Simulation summary

Crystal & Space group & Method & Remark & Mixing energy relative to AlN and GaN in the P63mc structure [meV per atom] \\
\hline
Ga7AlN8 & P3m1 & HSE06 hybrid DFT & doubtful: it includes the strain energy of another functional's geometry & 1.842 \\
GaAl3N4 & P6_3mc & TM & doubtful: it includes the strain energy of another functional's geometry & 0.341 \\